crystal; case; functional; remark; mean E_seg per solute atom (vs. most stable site in bulk NiAl, negative = bound) [eV]
F at the asymmetric 52.2° grain boundary (3 -4 0)/(2 -11 10) (Σ75) in CsCl-type NiAl; lowest arrangement found, 3.25 solute atoms per nm²; RPBE; "not checked against measurements; the solute changed the boundary's structure; a lower structure may exist"; -3.19